First-principles data

Calculations on AsGaIn2Sb2 [P3m1] (+1% uniaxial strain parallel to [1-100]) with GGA-PBE yield a volume of 32.2 A^3/atom.

Calculations on O4TaV [Cmmm] (at a pressure of 15 GPa) with GGA-PBEsol yield a maximum first-shell bond length around tantalum of 1.979 Å and a relative change in volume ΔV/V0 of -5.618 %.

With LDA, we obtain for MnTe2Zr6 [P-62m] a volume of 20.1 A^3/atom.

Calculations on CGe3Si3Sn [Pmm2] ((001) plane strained biaxially by -1.2%) with PET-OMAD-S (machine-learned potential) yield a volume of 18.9 A^3/atom.